Calculated properties

| formula | theory | hole barrier from Ag3AsSe3 into Zn3Mo2O9 [eV] | electron barrier from Zn3Mo2O9 into Ag3AsSe3 [eV] |
|---|---|---|---|
| Zn3Mo2O9(001) [P2_1/m] covered by Ag3AsSe3(11-20) [R3c] | r2SCAN+rVV10 with HSE06 band edges | 2.19 | -0.868 |